Simulation summary

Cd4S3Se (Cm) ((001) biaxial strain, ε = -1.5%) was studied in PET-OMAD-S (machine-learned potential), where its elastic strain energy equals 2.500 meV per atom and its direction-averaged in-plane stress σip (positive for tension) equals -1.053 GPa.
Within SevenNet-l3i5 (machine-learned potential), Co8Nb3Ta (R3m) (uniaxial strain ε = +0.8% along [0001]) is found to have an elastic strain energy of 0.540 meV per atom and a stress along the uniaxial loading direction (positive for tension) of 1.710 GPa.
wurtzite carborundum ((0001) biaxial strain, ε = -2%) was studied in Tersoff (force field), where its elastic strain energy equals 15.96 meV per atom and its direction-averaged in-plane stress σip (positive for tension) equals -12.79 GPa.
Within GGA-PBE, SiGe7 (Pmm2) ((001) biaxial strain, ε = +0.5%) is found to have an elastic strain energy of 0.567 meV per atom and a direction-averaged in-plane stress σip (positive for tension) of 0.756 GPa.
Within GGA-PBE, Ge3Si (P-4m2) (uniaxially strained by +1.5% along [100], zero transverse strain) is found to have an elastic strain energy of 2.265 meV per atom and a stress along the uniaxial loading direction (positive for tension) of 2.051 GPa.
Within MACE-MPA-0 (machine-learned potential), ZnHg2Te3 (Imm2) (uniaxially strained by -2.25% along [100], zero transverse strain) is found to have an elastic strain energy of 3.457 meV per atom and a stress along the uniaxial loading direction (positive for tension) of -1.448 GPa.
SnTiSr2O6 (I4/m) ((100) biaxial strain, ε = -4.5%) was studied in MACE-MPA-0 (machine-learned potential), where its elastic strain energy equals 56.95 meV per atom and its direction-averaged in-plane stress σip (positive for tension) equals -16.96 GPa.
Within GGA-PBE, antifluorite disodium selenide (Fm-3m) (uniaxial strain ε = -2% along [001]) is found to have an elastic strain energy of 1.529 meV per atom and a stress along the uniaxial loading direction (positive for tension) of -0.763 GPa.
Within PET-OMAD-S (machine-learned potential), InSc4N5 (R-3m) ((0001) biaxial strain, ε = +0.75%) is found to have an elastic strain energy of 1.823 meV per atom and a direction-averaged in-plane stress σip (positive for tension) of 3.371 GPa.
Within SevenNet-l3i5 (machine-learned potential), Ti2ZrHfN4 (Pmmm) (under biaxial strain of +2.4% in the (100) plane, other dimensions fixed) is found to have an elastic strain energy of 23.11 meV per atom and a direction-averaged in-plane stress σip (positive for tension) of 13.45 GPa.
MnCrBa2O6 (P-3m1) ((0001) biaxial strain, ε = +2%) was studied in PET-OMat-S (machine-learned potential), where its elastic strain energy equals 6.504 meV per atom and its direction-averaged in-plane stress σip (positive for tension) equals 3.578 GPa.
Bi2Sn6AuPd (P2) ((100) biaxial strain, ε = +2.4%) was studied in GGA-PBEsol, where its elastic strain energy equals 6.842 meV per atom and its direction-averaged in-plane stress σip (positive for tension) equals 1.818 GPa.